First-principles data

At the r²SCAN level, Na2GeOsO6 [No. 1] shows a mh* (20° from a) of 2.6 m_e and a hole effective mass at 9° from the b axis of 10 m_e.
According to r²SCAN+rVV10, C20H15Br2NO [No. 2] has a hole effective mass at 14° from [110] of 14 m_e and a hole effective mass at 17° from [1−10] of 15 m_e.